Simulation summary

PBEsol gives PtIrBaS6 (P312) a heat of formation of -0.53 eV atom⁻¹.
r2SCAN predicts that NiIr(100) (I41/amd) (5.4 Å slab) has a vacuum work function of 5.37 eV.
r2SCAN predicts that Mo5W7(100) (C2/m) (6.7 Å slab) has an average DOS within approximately ±0.2 eV of the Fermi level of 0.832 states/eV per atom.
r2SCAN predicts that Al3Cu2Ag3(11-20) (P3m1) (5.7 Å slab) (remark: doubtful) has an average DOS within approximately ±0.2 eV of the Fermi level of 0.281 states/eV per atom.
PBEsol gives a substitutional iron impurity at the cobalt site in HfCoF6 (Fm-3m) (substitution level 1/4) an average DOS within approximately ±0.4 eV of the Fermi level of 0.509 states/eV per atom, a spin polarisation of the electronic states near the Fermi level of -100 %, a total spin moment m_s of the cell of 13 μ_B and a largest atomic spin magnetic moment of 3.707 μ_B.
rev-vdW-DF2 predicts that Si substituting for C (next to 6 Nb) in TaNb2MoC2 (P3m1) (1 in 8) (remark: doubtful: it includes the strain energy of another functional's geometry) has a ΔE_sub of 3.55 eV.
r2SCAN predicts that AlGa2InPN3 (Cm) has a mass density of 5.181 g/cc, a mean nearest-neighbour (NN) spacing of 2.021 Å, a lattice parameter along the a axis of 6.844 Å, a lattice constant b of 6.863 Å, a cell length c of 4.835 Å and a conventional unit cell angle β of 91.27 degrees.
HSE06 predicts that the (101) surface of Nb2Cu (I4/mcm) (9.5 Å film) (remark: doubtful: it includes the strain energy of another functional's geometry) has a surface energy σ of 2.35 J m-2.
LDA gives Al4N2PSb (Cm) (remark: doubtful: the cells may differ in a second way, such as a distortion that only some of them made, so their differences needn't come from the stated change) an average DOS within approximately ±0.4 eV of the Fermi level of 0.179 states/eV per atom.
r2SCAN gives Mo2NbTiN4(11-20) (P-6m2) (4.3 Å slab) a mean nearest-neighbour (NN) spacing of 2.040 Å, a vertical distance between the film's topmost and bottommost nuclei of 2.805 Å and a minimum nearest-neighbour distance of 1.939 Å.
PBEsol gives AlCo2YC(100) (Cmcm) (7.6 Å slab) a surface energy σ of 2.27 J m-2.
PET-OMat-S (machine-learned potential) predicts that Cu4Ni8NbTa3 (Fmm2) has a heat of formation of -0.20 eV atom⁻¹.
LDA predicts that Ni2LaBaAs2(11-20) (P-3m1) (8.2 Å slab) has a vacuum work function of 3.52 eV.
r2SCAN gives a neutral Ca interstitial in Ca2MgZn3 (R-3m) (24-atom cell) an average DOS within approximately ±0.4 eV of the Fermi level of 0.482 states/eV per atom.
optPBE-vdW gives Sn2CuAs3 (Cc) (remark: doubtful: it includes the strain energy of another functional's geometry) a heat of formation of -0.04 eV atom⁻¹.
LDA gives a neutral calcium-on-barium antisite in CaBaN4 (C2) (pure-element reservoirs, 24-atom supercell) (remark: doubtful: it includes the strain energy of another functional's geometry) a formation energy E_f of 0.53 eV.
r²SCAN+rVV10 predicts that TiGaCr3Se8 (R3m) has a largest atomic spin magnetic moment of 2.983 μ_B.
PBEsol gives CoPd2K2S4 (Fmmm) a lowest zone-centre optic mode frequency (negative when imaginary) of 66.82 cm-1.
optPBE-vdW gives Fe3W2P (P63/mmc) an average DOS within approximately ±0.4 eV of the Fermi level of 1.155 states/eV per atom, a spin polarisation of the electronic states near the Fermi level of -32.46 % and a largest atomic spin magnetic moment of 1.304 μ_B.
LDA gives Zr2TaSi2 (P4/mbm) an average DOS within approximately ±0.4 eV of the Fermi level of 0.461 states/eV per atom.
optB88-vdW gives Al3Pt2Rh(110) (P4/mmm) (4.1 Å slab) a calculated E_g of 0.00 eV.
r2SCAN predicts that the (10-11) surface of KBS2 (R-3c) (10.7 Å film) has an E_vac − E_VBM of 5.34 eV.
PBEsol predicts that a substitutional phosphorus impurity at the sulfur site (next to 3 Sn) in Sn3HfS6Se2 (C2/m) (substitution level 1/12) (remark: doubtful) has a total spin moment m_s of the cell of 0.146 μ_B and a largest atomic spin magnetic moment of 0.043 μ_B.
r2SCAN predicts that AlTi3N (Cmcm) has a lattice parameter along the a axis of 3.059 Å, a lattice constant b of 10.74 Å, a cell length c of 8.414 Å, a mass density of 4.436 g/cc, a mean nearest-neighbour (NN) spacing of 2.208 Å and an avg. distance from N to its 6 NNs of 2.084 Å.
PBEsol gives Al3Ru2(110) (I4/mmm) (4.3 Å slab) a vacuum work function of 4.70 eV.
PBEsol+DMFT gives the neutral carbon vacancy (site 1 of 3) in NbHf4C5 (C2/m) (30-atom host supercell) a largest screened d-shell local moment in the paramagnetic phase of 0.072 μ_B and a largest equal-time local magnetic moment of any d shell of 1.649 μ_B.
HSE06 gives SnTiS2Te2 (Imm2) (remark: doubtful: it includes the strain energy of another functional's geometry) a heat of formation of -0.65 eV atom⁻¹.
TM gives a substitutional lead impurity at the indium site in In3Pd3Mg (R-3m) (substitution level 1/12) an average DOS within approximately ±0.4 eV of the Fermi level of 0.415 states/eV per atom.
r2SCAN gives PdTi2 (Fmmm) an average DOS within approximately ±0.4 eV of the Fermi level of 0.692 states/eV per atom.
PBEsol gives the neutral xenon interstitial in CaCsN3O6 (R3) (pure-element reservoirs, 44-atom supercell) a formation energy E_f of 2.38 eV.
BEEF-vdW predicts that a substitutional tellurium impurity at the bromine site in LiBr (P42/mnm) (substitution level 1/16) (remark: doubtful: it includes the strain energy of another functional's geometry) has a ΔE_sub of 3.22 eV.
PBEsol predicts that Cu7Ag3(110) (P4/mmm) (6.0 Å slab) has a surface energy σ of 1.49 J m-2.